## rhombohedral gallium telluride (Ga7Te10) in R32, rhombohedral, at p = 8 GPa
DFT (PBEsol) results
reciprocal of the direction-averaged inverse hole effective mass: 0.843 m_0

## chalcopyrite GeP2Zn
DFT (r2SCAN) results
reciprocal of the direction-averaged inverse hole effective mass: 0.209 m_0
Voigt–Reuss–Hill shear modulus: 55.36 GPa
VRH Young's modulus: 136.3 GPa
elastic stiffness coefficient c11: 135.6 GPa
elastic stiffness coefficient c12: 57.43 GPa
observed: hole mass 0.5 m_e (260 to 430 K, transport)

## WMoS4 in P-6m2
GFN1-xTB (tight binding) results
remark: doubtful: it relaxed to a cell whose proportions differ from the given one's by over 8%
reciprocal of the direction-averaged inverse hole effective mass: 0.727 m_0

## orthorhombic BiIO2Sr in Cmcm, orthorhombic
DFT (r2SCAN) results
reciprocal of the direction-averaged inverse hole effective mass: 1.660 m_0

## monoclinic ordered InGa0.5Al0.5Se3 in Cm, monoclinic
PBE+D3 results
reciprocal of the direction-averaged inverse hole effective mass: 0.931 m_0

## orthorhombic AlB3N4 in Imm2, orthorhombic, at p = 4.5 GPa
rev-vdW-DF2 results
remark: doubtful
reciprocal of the direction-averaged inverse hole effective mass: 1.098 m_0

## Sn2Ge2SeTe3, sheet, +1.6% biaxial strain in its plane
rev-vdW-DF2 results
reciprocal of the direction-averaged inverse hole effective mass: 0.155 m_0
ΔE vs. the undeformed cell: 3.492 meV per atom
average in-plane stress (tensile positive): 1.452 N/m

## rhombohedral scandium gallium indium oxide (ScGaIn2O6) in R3, rhombohedral, strained +1.8% in shear between [11-20] and [0001]
DFT (PBE) results
remark: doubtful
reciprocal of the direction-averaged inverse hole effective mass: 2.056 m_0